Computed values

1. α-cristobalite SiO2(101) with a single-silanol density of 4.9 nm⁻², band of the Si-O stretch of OH bonded to Ru and Si (one mode per cell) at the reacting site after the step O-H* + Ru(EtCp)(dmpd) → O-Ru(dmpd)* + EtCpH (dmpd = 2,4-dimethylpentadienyl), 1.6 nm² cell: r2SCAN+rVV10 (remark: such values missed their lab check in r2SCAN+rVV10; the product may have lower forms) wave number (harmonic) 868 cm^-1, ν̃_harm with H replaced by ²H 870 cm^-1